Computed values

Within r²SCAN, Hg2MgZn3S6 (No. 8) is found to have a hole mass (harmonic mean over directions) of 0.437 m_e, a highest zone-centre vibration of the computed cell of 361.1 cm⁻¹ and an energy of mixing from HgZn2S3 and HgMg2S3 in the R3m structure of 4.484 meV/atom. Within GGA-PBEsol, Ba3Y (P-6m2) is found to have a density of states within about 0.2 eV of the Fermi level of 1.598 states/eV per atom, a Drude plasma energy (mean over directions) of 2.223 eV, a Drude plasma energy (in the basal plane) of 2.413 eV, a Drude plasma energy (along c) of 1.782 eV, a resistivity times mean free path, ρλ (mean over directions) of 28.86 10⁻¹⁶ Ω m² and a resistivity times mean free path, ρλ (in the basal plane) of 24.49 10⁻¹⁶ Ω m².